DFT results

Q: What does hybrid DFT (HSE06) give for gallium at the silicon position neighboring magnesium at the silicon position in 4H-SiC (4H polytype, charge 0, spin 3/2, on the hexagonal site of Si and the quasi-cubic site of Si, about Cs symmetry, nucleus: Si with 4 C at 1.82 to 1.89 Å, 1.82 Å from the atom with the most spin, mean of 2 alike) (remark: the isotropic part lacks core polarization)?
A: The smallest-magnitude principal value of the ²⁹Si hyperfine tensor is 9.95 MHz, the ²⁹Si principal hyperfine coupling constant (intermediate in magnitude) is 10.9 MHz and the largest-magnitude principal value of the ²⁹Si hyperfine tensor is 11.2 MHz.

Task: estimate the hybrid DFT (HSE06) result for cobalt at the silicon position in zincblende SiGe (F-43m, No. 216) (an ordered alloy, charge -1, spin 1, about Cs symmetry, nucleus: Si with 4 Ge at 2.39 to 2.41 Å, 3.92 Å from the atom with the most spin, mean of 2 alike) (remark: the isotropic part lacks core polarization).
Answer: smallest-magnitude principal value of the ²⁹Si hyperfine tensor -7.29 MHz, ²⁹Si principal hyperfine coupling constant (intermediate in magnitude) -7.40 MHz and largest-magnitude principal value of the ²⁹Si hyperfine tensor -9.70 MHz

Task: estimate the hybrid DFT (HSE06) result for silicon at the zirconium position neighboring silicon at the zirconium position in baddeleyite (ZrO<sub>2</sub>) (charge +1, spin 1/2, about C1 symmetry, nucleus: Si with 6 O at 1.77 to 1.90 Å, part of the defect, 5.01 Å from the atom with the most spin) (remark: the isotropic part lacks core polarization).
Answer: smallest-magnitude principal value of the ²⁹Si hyperfine tensor 0.01 MHz, ²⁹Si principal hyperfine coupling constant (intermediate in magnitude) 0.03 MHz and largest-magnitude principal value of the ²⁹Si hyperfine tensor -0.68 MHz

Task: estimate the hybrid DFT (HSE06) result for a gallium substitutional neighboring manganese in an interstitial position in Si-I (charge 0, spin 2, about Cs symmetry, nucleus: Si with 4 Si at 2.36 to 2.42 Å and 1 Mn at 2.74 Å, 2.74 Å from the atom with the most spin) (remark: the isotropic part lacks core polarization).
Answer: smallest-magnitude principal value of the ²⁹Si hyperfine tensor -2.55 MHz, ²⁹Si principal hyperfine coupling constant (intermediate in magnitude) -3.32 MHz and largest-magnitude principal value of the ²⁹Si hyperfine tensor -7.30 MHz

Q: What does hybrid DFT (HSE06) give for Hf on Si's site next to P on Si's site in β-Si3N4 (P63/m) (charge 0, spin 1/2, about C1 symmetry, nucleus: Si with 4 N at 1.66 to 1.74 Å, 3.05 Å from the atom with the most spin) (remark: this charge is never the stable one; the isotropic part lacks core polarization)?
A: The smallest-magnitude principal value of the ²⁹Si hyperfine tensor is -38.7 MHz, the ²⁹Si principal hyperfine coupling constant (intermediate in magnitude) is -38.8 MHz and the largest-magnitude principal value of the ²⁹Si hyperfine tensor is -45.5 MHz.

Q: What does hybrid DFT (HSE06) give for Ti on Hf's site next to a vacancy of Hf in HfSiO4 (I41/amd) (charge -1, spin 1/2, about C1 symmetry, nucleus: Si with 4 O at 1.63 Å, 3.41 Å from the atom with the most spin) (remark: this charge is never the stable one; the isotropic part lacks core polarization)?
A: The smallest-magnitude principal value of the ²⁹Si hyperfine tensor is 0.49 MHz, the ²⁹Si principal hyperfine coupling constant (intermediate in magnitude) is 1.61 MHz and the largest-magnitude principal value of the ²⁹Si hyperfine tensor is 1.70 MHz.

Task: estimate the hybrid DFT (HSE06) result for boron at the silicon position neighboring nitrogen on the oxygen site in sinoite (Si<sub>2</sub>N<sub>2</sub>O) (charge +1, spin 1/2, about C1 symmetry, nucleus: Si with 4 N at 1.66 to 1.77 Å, 1.75 Å from the atom with the most spin) (remark: the isotropic part lacks core polarization).
Answer: smallest-magnitude principal value of the ²⁹Si hyperfine tensor 27.0 MHz, ²⁹Si principal hyperfine coupling constant (intermediate in magnitude) 29.2 MHz and largest-magnitude principal value of the ²⁹Si hyperfine tensor 34.2 MHz